harmonic transition-state theory on optB88-vdW//rev-vdW-DF2 gives decomposition of adsorbed Al(CH3)2I to adsorbed Al(CH3)I and adsorbed CH3 on the Cu(111) surface (remark: the same calculation in rev-vdW-DF2 missed its lab check on barriers; a bond is so stretched that an adsorbate may be little more than its pieces) a log10 kb (s⁻¹ per site, unit coverages) at 300 °C of 10.5.

LAK on r2SCAN geometries gives an In atom (neighbours O at 2.05, 2.14, 2.15, 2.15 and 2.31 Å; nearest metal In at 3.20 Å; 2.2 Å from the defect) at an O vacancy (charge +1; the missing O was bonded to 3 In; nearest metals In at 2.0 Å, In at 2.0 Å, In at 2.2 Å, Ga at 3.5 Å and Zn at 3.7 Å) in amorphous In-Ga-Zn oxide (In:Ga:Zn = 3:1:2) (remark: not checked against measurements; a learned potential made the glass; the isotropic part lacks core polarization; this form is never the stable one in HSE06) a Fermi contact term for ¹¹⁵In of 310 MHz, a ¹¹⁵In A-tensor principal value (smallest by absolute value) of 292 MHz, a ¹¹⁵In HFCC (intermediate-magnitude principal component) of 295 MHz and a largest-magnitude principal value of the ¹¹⁵In hyperfine tensor of 342 MHz.